Relaxed structures from a DFT study of these cases:
- an O vacancy with added 2 H near the interface of amorphous La2O3 on amorphous HfO2
- an O vacancy near the interface of amorphous La2O3 on amorphous HfO2

They can include metastable forms and reference structures, such as a clean host or a free molecule. Learned potentials proposed many of the starting structures, and made any amorphous part.

A periodic cell (H2Hf40La36O133, charge +3, net moment 1 μB), relaxed in r2SCAN:
211
Lattice="11 0 0 0 11 0 0 0 24.8596" pbc="T T T"
La 1.978 9.27 0.041
O 4.441 6.211 0.294
Hf 9.654 7.175 0.297
O 8.271 2.228 0.355
La 1.158 4.829 0.422
O 0.561 7.502 0.793
La 7.634 10.614 0.897
O 0.709 10.884 0.885
La 4.483 1.98 1.106
La 7.557 4.423 1.389
O 8.871 8.584 1.419
O 0.312 3.003 1.549
O 9.542 5.642 1.631
O 5.924 8.639 1.558
O 2.902 8.622 2.03
O 6.085 0.614 2.341
O 4.431 3.732 2.559
La 4.063 6.024 2.747
O 1.588 5.641 2.927
La 0.828 0.791 2.972
O 6.449 5.879 3
O 3.3 0.879 3.152
La 0.879 7.899 3.213
La 4.587 9.811 3.191
O 9.498 0.208 3.444
La 7.791 7.793 3.361
O 8.133 3.517 3.494
La 10.604 4.205 3.586
La 7.614 1.281 4.072
O 9.851 7.776 4.408
O 1.075 2.604 4.531
O 1.158 9.97 4.45
La 3.528 2.778 4.559
O 6.67 9.44 4.573
La 6.553 4.624 5.008
O 4.182 5.093 5.011
O 3.926 8.245 4.989
O 5.84 2.41 5.58
La 9.954 10.04 5.636
O 7.4 6.616 5.786
O 10.15 4.312 5.865
O 8.614 0.907 6.246
La 2.7 10.367 6.213
La 5.778 8.231 6.428
La 2.796 6.35 6.536
La 9.691 6.493 6.544
O 0.813 7.527 6.494
O 2.862 1.786 6.698
La 0.54 2.56 6.882
O 5.176 10.328 7.217
O 0.655 10.743 7.166
La 6.687 1.083 7.455
O 9.2 8.761 7.59
O 1.797 4.436 7.749
O 3.211 8.415 7.896
O 4.559 5.537 8.026
La 3.965 3.284 8.268
La 0.69 8.745 8.516
O 6.527 2.952 8.918
O 9.636 5.972 8.893
O 0.509 2.291 9.372
La 4.398 9.751 9.426
O 6.021 7.869 9.456
O 7.476 0.097 9.578
O 4.35 1.124 9.598
La 7.778 4.774 9.579
La 8.168 8.833 9.606
La 0.523 4.873 9.915
La 3.923 6.484 10.023
O 1.656 7.019 10.039
O 2.113 10.184 9.98
La 9.724 0.963 10.285
O 10.27 9.614 10.409
O 3.302 4.022 10.481
La 2.181 1.296 10.724
O 9.374 3.686 10.695
H 6.735 7.011 10.919
H 5.119 4.117 11.048
La 6.111 1.575 11.107
O 7.398 6.462 11.43
O 5.986 4.007 11.515
O 3.851 8.526 11.596
La 1.295 8.842 11.773
O 8.311 1.469 12.188
O 0.099 1.233 12.259
O 7.717 9.775 12.346
O 3.884 1.598 12.364
O 1.013 4.641 12.439
O 10.723 7.049 12.359
O 4.484 5.898 12.478
La 9.893 3.231 12.945
La 3.178 3.825 12.925
Hf 6.396 5.395 13.101
La 8.716 7.924 13.1
O 2.09 10.742 13.214
Hf 4.174 7.742 13.378
O 2.178 7.547 13.643
Hf 8.094 0.182 13.682
O 6.069 0.917 13.657
O 6.239 7.374 13.731
Hf 0.723 6.191 13.832
Hf 3.903 0.409 14.04
O 9.914 9.916 14.142
Hf 0.503 0.55 14.231
O 4.429 9.474 14.435
O 5.38 4.363 14.511
O 9.629 1.514 14.596
O 1.279 2.369 14.613
O 10.603 4.619 14.744
O 7.878 5.879 14.663
O 2.418 5.069 14.907
O 4.122 2.117 15.047
O 10.278 7.284 15.022
Hf 6.228 2.453 15.104
O 7.648 9.084 15.431
O 4.469 7.077 15.505
O 7.527 0.874 15.716
Hf 6.6 7.248 15.812
O 2.658 10.914 15.864
O 8.013 3.468 16.027
Hf 1.127 3.78 16.038
Hf 9.333 5.458 16.12
Hf 9.703 8.969 16.086
O 10.976 0.028 16.244
Hf 4.135 4.957 16.163
O 5.108 0.148 16.392
Hf 3.929 9.149 16.416
Hf 9.32 1.467 16.752
O 5.433 3.055 16.924
O 2.913 3.489 16.911
O 0.347 5.708 16.887
O 8.546 7.204 16.954
Hf 6.81 10.367 17.047
Hf 3.73 1.582 17.212
O 10.667 2.962 17.168
O 5.941 5.628 17.208
O 2.235 8.404 17.198
O 5.748 8.553 17.207
O 8.809 10.456 17.443
O 3.332 6.061 17.635
Hf 1.438 10.361 17.582
O 10.842 8.922 17.747
Hf 7.106 3.751 17.904
O 1.824 1.415 18.028
O 8.779 4.93 18.053
O 7.868 1.882 18.185
O 3.504 10.384 18.217
Hf 1.397 6.636 18.312
O 10.086 1.085 19.033
O 1.406 4.545 18.99
Hf 4.806 6.284 18.998
O 6.239 10.387 18.976
O 4.585 1.732 19.143
Hf 0.568 2.671 19.191
Hf 8.873 6.528 19.248
O 8.468 8.51 19.192
Hf 9.834 10.032 19.331
O 6.821 6.529 19.637
O 0.91 10.368 19.567
O 10.847 6.983 19.653
O 4.432 4.576 19.841
O 7.029 3.465 19.884
Hf 4.456 10.832 19.955
O 2.718 6.672 20.068
O 4.77 8 20.062
Hf 6.677 8.666 20.132
O 9.935 3.321 20.305
Hf 8.425 1.892 20.351
O 1.713 2.644 20.847
Hf 5.24 2.877 20.811
Hf 2.421 4.711 20.835
O 8.472 10.786 20.755
O 3.135 9.688 21.123
O 10.337 9.151 21.229
O 9.053 5.889 21.272
O 5.737 9.997 21.392
O 0.63 5.243 21.484
Hf 1.214 9.992 21.481
O 6.698 1.697 21.634
O 4.121 1.098 21.654
Hf 3.612 7.695 21.843
O 7.556 7.979 21.771
Hf 10.826 7.065 21.938
O 3.709 3.533 22.059
Hf 10.121 4.07 22.282
O 6.101 4.284 22.272
O 9.088 2.226 22.392
O 1.536 8.168 22.427
Hf 7.338 5.978 22.481
Hf 8.551 9.612 22.526
O 2.985 5.892 22.567
O 1.099 0.47 22.715
O 5.373 6.738 22.677
Hf 2.464 2.072 22.871
Hf 5.009 10.769 23.116
O 9.678 8.12 23.335
O 0.652 3.168 23.369
O 8.39 4.431 23.41
Hf 7.268 2.602 23.468
Hf 4.489 4.812 23.616
O 10.607 5.797 23.645
O 4.123 8.879 23.625
O 6.718 9.48 23.812
O 9.095 10.783 23.943
O 3.379 0.63 24.126
O 6.078 1.016 24.219
O 7.419 6.666 24.433
O 3.074 3.478 24.461
La 10.481 1.492 24.589
Hf 5.702 7.808 24.627
O 5.869 3.669 24.708

A periodic cell (H2Hf40La36O133, charge +3, net moment 1 μB), relaxed in r2SCAN:
211
Lattice="11 0 0 0 11 0 0 0 24.8596" pbc="T T T"
La 1.964 9.252 0.063
O 4.443 6.204 0.302
Hf 9.634 7.166 0.318
O 8.27 2.235 0.362
La 1.144 4.827 0.446
O 0.544 7.484 0.812
La 7.637 10.62 0.937
O 0.688 10.873 0.881
La 4.462 1.976 1.125
La 7.52 4.426 1.413
O 8.851 8.572 1.435
O 0.302 2.998 1.546
O 9.531 5.615 1.629
O 5.902 8.638 1.573
O 2.881 8.612 2.044
O 6.059 0.623 2.346
O 4.408 3.737 2.558
La 4.034 6.046 2.764
O 1.561 5.628 2.936
La 0.779 0.781 2.972
O 6.415 5.884 3.005
O 3.263 0.867 3.167
La 0.842 7.89 3.234
La 4.567 9.811 3.213
O 9.43 0.219 3.408
La 7.744 7.807 3.389
O 8.087 3.518 3.508
La 10.56 4.203 3.59
La 7.564 1.281 4.095
O 9.811 7.773 4.41
O 1.08 9.963 4.44
O 1.02 2.595 4.517
La 3.472 2.792 4.551
O 6.683 9.502 4.577
La 6.509 4.639 5.024
O 4.132 5.085 5.012
O 3.905 8.208 4.957
O 5.78 2.451 5.623
La 9.89 10.035 5.643
O 7.36 6.643 5.768
O 10.106 4.326 5.861
La 2.653 10.39 6.189
O 8.61 0.939 6.257
La 2.76 6.402 6.509
O 0.748 7.526 6.481
La 5.765 8.265 6.479
La 9.639 6.499 6.552
O 2.796 1.817 6.687
La 0.484 2.558 6.867
O 5.067 10.425 7.117
O 0.592 10.739 7.165
La 6.667 1.099 7.459
O 9.131 8.77 7.62
O 1.776 4.453 7.73
O 3.114 8.512 7.822
O 4.527 5.596 7.991
La 3.948 3.322 8.197
La 0.623 8.753 8.505
O 6.555 2.956 8.934
O 9.676 6.019 8.911
O 5.938 8.063 9.036
O 0.502 2.266 9.309
La 4.349 9.834 9.336
O 4.304 1.202 9.544
O 7.393 0.064 9.577
La 7.837 4.791 9.645
La 8.073 8.746 9.659
La 0.587 4.895 9.863
La 4.01 6.546 9.991
O 1.742 7.035 10.021
O 2.069 10.214 9.973
La 9.686 0.924 10.216
O 3.287 4.071 10.437
O 10.23 9.588 10.416
O 9.462 3.632 10.61
La 2.137 1.338 10.658
H 5.029 4.119 10.979
La 6.08 1.596 11.064
O 5.891 4.019 11.467
O 7.62 6.342 11.518
O 3.94 8.562 11.573
La 1.331 8.837 11.738
O 8.282 1.483 12.121
O 0.058 1.232 12.195
O 3.834 1.584 12.341
O 7.698 9.749 12.308
O 1.056 4.656 12.422
O 10.793 7.071 12.362
O 4.506 5.903 12.521
La 9.826 3.295 12.868
La 3.199 3.84 12.854
Hf 6.514 5.481 12.891
La 8.748 7.913 13.067
O 2.042 10.697 13.261
Hf 4.245 7.778 13.359
Hf 8.086 0.179 13.595
O 2.247 7.553 13.627
O 6.051 0.896 13.662
O 6.294 7.396 13.726
Hf 0.79 6.199 13.804
Hf 3.815 0.421 14.017
Hf 0.405 0.569 14.129
O 9.881 9.952 14.095
O 4.46 9.519 14.475
O 9.622 1.59 14.55
O 1.312 2.327 14.557
O 5.693 4.309 14.641
O 10.614 4.653 14.706
O 7.886 5.859 14.762
O 2.485 5.024 14.882
O 4.079 2.147 15.033
O 10.33 7.322 15.03
H 6.569 4.516 15.056
Hf 6.168 2.118 15.34
O 4.49 7.068 15.49
O 7.679 9.027 15.462
O 7.648 0.671 15.649
Hf 6.608 7.25 15.797
Hf 1.109 3.736 15.945
O 2.795 10.912 15.942
O 7.879 3.247 16.029
Hf 9.45 5.609 16.124
Hf 9.729 9.023 16.078
O 10.998 0.004 16.195
Hf 4.125 4.914 16.209
Hf 3.886 9.062 16.418
O 5.341 0.511 16.505
Hf 9.308 1.469 16.73
O 2.831 3.486 16.94
O 0.42 5.695 16.864
O 5.321 3.16 17.014
O 8.64 7.269 17.016
O 10.685 2.943 17.138
Hf 6.851 10.332 17.096
O 5.967 5.649 17.217
O 2.204 8.355 17.172
O 5.728 8.583 17.187
Hf 3.693 1.618 17.27
O 8.826 10.444 17.48
O 3.371 6.044 17.643
Hf 1.446 10.357 17.587
O 10.851 8.96 17.756
Hf 7.1 3.752 17.897
O 8.77 4.938 17.976
O 1.805 1.374 18.069
O 7.842 1.84 18.166
O 3.559 10.325 18.2
Hf 1.415 6.593 18.351
O 10.09 1.083 19.049
O 1.403 4.56 19.02
Hf 4.835 6.265 19.026
O 6.259 10.361 19.015
O 4.547 1.711 19.182
Hf 0.556 2.682 19.192
Hf 8.88 6.523 19.234
O 8.478 8.502 19.242
Hf 9.852 10.025 19.356
O 10.848 6.975 19.635
O 0.933 10.345 19.576
O 6.838 6.511 19.663
O 7.025 3.436 19.868
O 4.434 4.564 19.861
Hf 4.464 10.802 19.97
O 2.736 6.661 20.075
O 4.786 7.985 20.077
Hf 6.69 8.652 20.183
O 9.924 3.333 20.29
Hf 8.425 1.877 20.363
O 1.702 2.647 20.845
Hf 5.239 2.859 20.831
O 8.482 10.78 20.781
Hf 2.424 4.703 20.863
O 3.142 9.667 21.126
O 10.348 9.143 21.247
O 9.057 5.893 21.274
O 5.736 9.984 21.421
O 0.631 5.252 21.494
Hf 1.224 9.979 21.496
O 6.701 1.686 21.642
O 4.119 1.079 21.675
O 7.567 7.972 21.817
Hf 3.62 7.685 21.865
Hf 10.816 7.065 21.963
O 3.707 3.517 22.072
Hf 10.121 4.071 22.281
O 6.098 4.274 22.274
O 9.091 2.224 22.382
O 1.542 8.154 22.439
Hf 7.339 5.963 22.489
O 2.985 5.881 22.578
Hf 8.556 9.615 22.56
O 1.096 0.466 22.717
O 5.374 6.729 22.686
Hf 2.462 2.061 22.885
Hf 5.005 10.763 23.143
O 0.651 3.169 23.366
O 8.39 4.421 23.405
O 9.7 8.143 23.37
Hf 7.268 2.592 23.483
Hf 4.487 4.801 23.635
O 10.591 5.798 23.648
O 4.12 8.867 23.641
O 6.72 9.478 23.837
O 9.074 10.805 23.964
O 3.369 0.622 24.143
O 6.073 1.014 24.234
O 7.421 6.655 24.442
O 3.066 3.472 24.47
La 10.478 1.5 24.595
Hf 5.705 7.804 24.644
O 5.864 3.658 24.71

A periodic cell (H2Hf40La36O133, charge +3, net moment 1 μB), relaxed in r2SCAN:
211
Lattice="11 0 0 0 11 0 0 0 24.8596" pbc="T T T"
La 1.972 9.249 0.075
O 4.443 6.195 0.316
Hf 9.658 7.164 0.328
O 8.273 2.224 0.371
La 1.172 4.82 0.447
O 0.557 7.489 0.841
La 7.637 10.612 0.924
O 0.706 10.88 0.886
La 4.468 1.972 1.133
La 7.536 4.425 1.41
O 8.845 8.567 1.432
O 0.32 3 1.548
O 9.535 5.62 1.643
O 5.906 8.617 1.589
O 2.89 8.626 2.063
O 6.061 0.6 2.341
O 4.388 3.742 2.567
La 4.059 6.038 2.792
La 0.799 0.777 2.983
O 1.591 5.629 2.962
O 6.443 5.872 3.048
O 3.279 0.869 3.186
La 4.578 9.809 3.23
La 0.887 7.889 3.282
O 9.466 0.185 3.418
La 7.77 7.801 3.38
O 8.113 3.502 3.489
La 10.575 4.205 3.583
La 7.591 1.269 4.069
O 9.819 7.769 4.421
O 1.014 2.59 4.535
O 1.117 9.974 4.47
La 3.482 2.796 4.569
O 6.698 9.463 4.599
La 6.553 4.598 5.044
O 3.899 8.205 4.983
O 4.173 5.079 5.067
O 5.804 2.383 5.525
La 9.911 10.039 5.653
O 10.079 4.31 5.843
O 7.369 6.564 5.921
O 8.624 0.939 6.243
La 2.676 10.408 6.22
O 0.812 7.546 6.464
La 5.773 8.247 6.494
La 2.791 6.404 6.554
La 9.684 6.491 6.564
O 2.78 1.833 6.713
La 0.434 2.571 6.866
O 5.064 10.404 7.147
O 0.616 10.778 7.181
La 6.663 1.094 7.432
O 9.21 8.775 7.637
O 1.689 4.514 7.726
O 3.19 8.44 7.899
O 4.649 5.518 8.125
La 3.888 3.3 8.266
La 0.664 8.79 8.504
O 6.455 3.03 8.751
O 9.451 5.975 8.88
O 6.018 7.982 9.044
La 7.338 5.081 9.331
O 0.331 2.343 9.377
La 4.423 9.824 9.396
O 7.368 0.092 9.57
O 4.289 1.218 9.558
La 8.12 8.704 9.676
La 0.472 4.906 9.852
La 3.905 6.489 10.044
O 1.647 6.998 10.011
O 2.12 10.204 9.969
La 9.606 0.875 10.239
O 2.94 3.997 10.402
O 10.275 9.588 10.394
La 2.083 1.343 10.639
O 9.073 3.612 10.601
La 6.048 1.79 11.041
H 8.299 3.635 11.197
O 6.077 4.114 11.315
O 7.625 6.422 11.45
O 3.927 8.51 11.552
La 1.32 8.846 11.751
O 8.272 1.508 12.149
O 0.054 1.168 12.215
O 3.813 1.6 12.316
O 7.766 9.745 12.283
O 0.969 4.653 12.425
O 10.788 7.1 12.383
O 4.476 5.871 12.488
Hf 6.538 5.413 12.74
La 3.186 3.865 12.757
La 9.97 3.214 12.958
La 8.723 7.88 13.102
O 2.058 10.687 13.257
Hf 4.255 7.744 13.353
Hf 8.085 0.175 13.585
O 6.044 0.894 13.647
O 2.247 7.537 13.619
O 6.282 7.353 13.704
Hf 0.776 6.205 13.82
Hf 3.839 0.429 13.992
O 9.895 9.93 14.12
Hf 0.427 0.505 14.175
O 4.454 9.507 14.449
O 1.248 2.328 14.538
O 9.631 1.55 14.566
O 5.721 4.294 14.6
O 10.606 4.644 14.728
O 7.895 5.86 14.823
O 2.479 5 14.857
O 4.08 2.142 15.025
H 6.597 4.567 14.976
O 10.345 7.307 15.05
Hf 6.176 2.119 15.329
O 4.473 7.049 15.47
O 7.682 8.984 15.471
O 7.641 0.651 15.645
Hf 6.579 7.216 15.768
O 2.78 10.909 15.925
O 7.9 3.209 16.049
Hf 1.116 3.73 15.952
Hf 9.734 9.002 16.102
Hf 4.127 4.892 16.174
Hf 9.453 5.601 16.152
O 0.003 10.989 16.22
Hf 3.879 9.064 16.396
O 5.334 0.487 16.486
Hf 9.297 1.461 16.753
O 2.841 3.47 16.93
O 0.446 5.675 16.866
O 5.327 3.143 16.999
O 10.688 2.931 17.143
O 8.699 7.268 17.066
Hf 6.844 10.305 17.082
O 5.962 5.633 17.201
O 2.211 8.348 17.174
O 5.709 8.564 17.168
Hf 3.702 1.603 17.262
O 8.818 10.425 17.485
O 3.371 6.016 17.625
Hf 1.453 10.35 17.604
O 10.863 8.957 17.782
Hf 7.097 3.74 17.897
O 8.767 4.922 17.991
O 1.815 1.37 18.07
O 7.828 1.825 18.185
O 3.563 10.326 18.19
Hf 1.426 6.582 18.351
O 10.084 1.082 19.031
O 1.41 4.542 19.024
Hf 4.832 6.253 19.01
O 6.257 10.334 19.006
O 4.561 1.702 19.179
Hf 0.564 2.671 19.195
Hf 8.887 6.521 19.234
O 8.487 8.5 19.272
Hf 9.853 10.026 19.362
O 6.839 6.509 19.644
O 10.857 6.957 19.642
O 0.933 10.365 19.592
O 7.029 3.436 19.872
O 4.442 4.556 19.859
Hf 4.469 10.793 19.966
O 2.741 6.646 20.07
O 4.786 7.965 20.08
Hf 6.688 8.633 20.186
O 9.934 3.319 20.302
Hf 8.428 1.876 20.366
Hf 5.245 2.852 20.829
O 8.496 10.787 20.793
O 1.712 2.635 20.851
Hf 2.43 4.691 20.863
O 3.144 9.654 21.118
O 9.062 5.883 21.289
O 10.355 9.134 21.252
O 5.739 9.975 21.419
O 0.639 5.24 21.501
Hf 1.23 9.972 21.504
O 6.705 1.682 21.645
O 4.123 1.068 21.674
O 7.563 7.961 21.826
Hf 3.625 7.675 21.866
Hf 10.825 7.054 21.963
O 3.719 3.509 22.076
Hf 10.128 4.064 22.292
O 6.112 4.265 22.285
O 9.092 2.223 22.394
O 1.549 8.145 22.443
Hf 7.349 5.957 22.508
O 2.992 5.872 22.58
Hf 8.564 9.602 22.558
O 1.106 0.456 22.728
O 5.378 6.717 22.699
Hf 2.47 2.053 22.888
Hf 5.011 10.756 23.143
O 0.66 3.16 23.373
O 8.402 4.417 23.429
O 9.703 8.126 23.371
Hf 7.273 2.588 23.487
Hf 4.496 4.796 23.638
O 4.123 8.86 23.642
O 10.612 5.793 23.663
O 6.72 9.471 23.842
O 9.088 10.79 23.962
O 3.38 0.617 24.149
O 6.079 1.01 24.233
O 3.075 3.464 24.472
O 7.421 6.648 24.458
La 10.485 1.494 24.602
O 5.869 3.654 24.723
Hf 5.705 7.795 24.653

A periodic cell (H2Hf40La36O133, charge +3, net moment 1 μB), relaxed in r2SCAN:
211
Lattice="11 0 0 0 11 0 0 0 24.8596" pbc="T T T"
La 1.987 9.252 0.069
O 4.442 6.219 0.301
Hf 9.645 7.168 0.308
O 8.272 2.232 0.368
La 1.145 4.815 0.474
O 0.551 7.497 0.803
La 7.627 10.605 0.923
O 0.729 10.88 0.901
La 4.454 1.975 1.129
La 7.545 4.427 1.412
O 8.861 8.561 1.445
O 0.304 2.987 1.572
O 9.547 5.618 1.622
O 5.921 8.65 1.56
O 2.895 8.595 2.056
O 6.051 0.617 2.336
O 4.294 3.738 2.549
La 4.026 6.039 2.779
La 0.784 0.778 3.002
O 1.547 5.639 2.954
O 6.413 5.865 3.021
O 3.267 0.843 3.241
La 0.825 7.894 3.228
La 4.576 9.801 3.224
O 9.452 0.19 3.425
La 7.756 7.791 3.395
O 8.095 3.515 3.503
La 10.564 4.198 3.618
La 7.572 1.272 4.079
O 9.808 7.749 4.434
O 1.084 9.945 4.46
O 1.001 2.583 4.568
La 3.466 2.795 4.587
O 6.693 9.479 4.584
La 6.524 4.626 5.045
O 4.142 5.09 5.037
O 3.914 8.226 4.998
O 5.808 2.41 5.554
La 9.889 10.024 5.654
O 7.36 6.618 5.834
O 10.074 4.299 5.871
O 8.595 0.92 6.245
La 2.666 10.421 6.189
La 2.77 6.406 6.55
O 0.765 7.501 6.52
La 5.774 8.277 6.499
La 9.651 6.471 6.601
O 2.773 1.835 6.73
La 0.438 2.559 6.92
O 5.083 10.439 7.156
O 0.602 10.779 7.154
La 6.669 1.129 7.458
O 9.173 8.75 7.661
O 1.688 4.479 7.77
O 3.144 8.508 7.862
O 4.572 5.553 8.067
La 3.864 3.308 8.304
La 0.654 8.808 8.509
O 6.43 3.024 8.859
O 9.482 5.872 8.928
O 5.977 8.011 9.077
La 4.357 9.854 9.378
O 0.349 2.303 9.483
La 7.436 5.017 9.536
O 7.4 0.104 9.611
O 4.242 1.219 9.606
La 8.086 8.746 9.693
La 0.534 4.911 9.921
La 3.948 6.541 10.013
O 1.679 7.025 10.008
O 2.081 10.234 10.008
La 9.633 0.839 10.377
O 3.007 4.042 10.442
O 10.276 9.563 10.403
La 2.1 1.342 10.789
O 9.076 3.537 10.754
La 6.043 1.73 11.051
H 8.271 3.409 11.289
O 6.272 3.974 11.546
O 7.656 6.341 11.562
O 3.945 8.567 11.573
La 1.314 8.839 11.769
O 0.042 1.125 12.35
O 8.231 1.506 12.347
O 10.811 7.027 12.342
O 7.937 9.745 12.286
O 3.898 1.662 12.399
O 4.562 5.905 12.366
O 0.988 4.585 12.459
La 3.282 3.916 12.809
Hf 6.521 5.38 12.942
H 6.106 10.277 12.899
La 10.04 3.139 13.057
La 8.775 7.812 13.071
O 2.102 10.746 13.191
O 5.959 0.154 13.302
Hf 4.235 7.708 13.337
O 2.239 7.472 13.562
Hf 8.223 0.104 13.727
O 6.271 7.419 13.714
Hf 0.769 6.161 13.831
Hf 3.892 0.363 14.02
O 9.998 9.908 14.197
Hf 0.581 0.492 14.349
O 4.283 9.409 14.449
O 5.388 4.478 14.521
O 1.268 2.368 14.617
O 9.664 1.47 14.692
O 7.923 5.892 14.693
O 10.627 4.606 14.779
O 2.43 5.064 14.896
O 4.409 2.019 15.017
O 10.345 7.271 15.035
Hf 6.36 2.704 15.178
O 7.673 9.114 15.397
O 4.484 7.07 15.492
O 7.389 0.918 15.576
Hf 6.623 7.229 15.757
O 2.594 10.976 15.826
O 8.083 3.518 16.098
Hf 1.168 3.776 16.055
Hf 4.164 4.998 16.133
Hf 9.379 5.497 16.139
Hf 9.714 8.942 16.11
O 10.989 0.05 16.327
O 5.039 0.012 16.401
Hf 3.934 9.096 16.421
Hf 9.316 1.498 16.797
O 2.993 3.441 16.817
O 5.498 3.156 16.948
O 0.388 5.697 16.907
O 8.582 7.245 16.945
Hf 6.79 10.348 17.002
Hf 3.779 1.561 17.203
O 10.701 2.946 17.188
O 5.974 5.666 17.219
O 2.21 8.405 17.209
O 5.774 8.528 17.181
O 8.786 10.491 17.413
O 3.351 6.074 17.638
Hf 1.451 10.372 17.618
O 10.831 8.942 17.786
O 1.878 1.436 18.045
Hf 7.141 3.833 17.999
O 8.83 4.973 18.088
O 7.84 1.923 18.186
O 3.491 10.374 18.224
Hf 1.427 6.637 18.325
O 10.06 1.104 19.021
O 1.449 4.515 18.981
Hf 4.827 6.279 19
O 6.242 10.369 18.95
O 4.627 1.725 19.122
Hf 0.59 2.661 19.206
O 8.475 8.525 19.192
Hf 8.907 6.556 19.293
Hf 9.827 10.054 19.337
O 0.896 10.428 19.59
O 6.842 6.513 19.652
O 10.883 6.982 19.672
O 4.459 4.564 19.839
O 7.063 3.483 19.948
Hf 4.464 10.825 19.95
O 2.736 6.66 20.073
O 4.781 7.999 20.052
Hf 6.683 8.67 20.131
O 9.956 3.312 20.326
Hf 8.436 1.894 20.386
Hf 5.243 2.869 20.831
Hf 2.438 4.705 20.844
O 8.476 10.793 20.773
O 1.724 2.638 20.867
O 3.132 9.68 21.105
O 10.344 9.149 21.229
O 9.072 5.895 21.29
O 5.739 9.995 21.385
O 0.644 5.23 21.489
Hf 1.217 9.993 21.493
O 4.123 1.093 21.64
O 6.695 1.689 21.655
Hf 3.625 7.697 21.847
O 7.571 7.98 21.766
Hf 10.85 7.058 21.963
O 3.716 3.527 22.068
Hf 10.132 4.067 22.302
O 6.094 4.28 22.297
O 9.086 2.222 22.407
O 1.55 8.168 22.441
Hf 7.338 5.976 22.485
Hf 8.559 9.606 22.543
O 2.999 5.892 22.565
O 1.1 0.465 22.73
O 5.38 6.747 22.677
Hf 2.458 2.074 22.882
Hf 5.02 10.777 23.117
O 9.69 8.117 23.346
O 0.648 3.156 23.388
O 8.391 4.433 23.412
Hf 7.264 2.603 23.493
Hf 4.484 4.81 23.64
O 4.129 8.887 23.624
O 10.622 5.791 23.654
O 6.725 9.481 23.81
O 9.098 10.771 23.968
O 3.389 0.637 24.123
O 6.08 1.014 24.234
O 7.42 6.669 24.433
O 3.065 3.479 24.463
La 10.482 1.481 24.612
Hf 5.702 7.811 24.634
O 5.859 3.662 24.736
